First-principles data

Compound; Symmetry; Theory; Average distance from the Pt site to its 7 nearest neighbors [angstrom]
Fe3PtB4; Pm; DFT-PBEsol; 2.267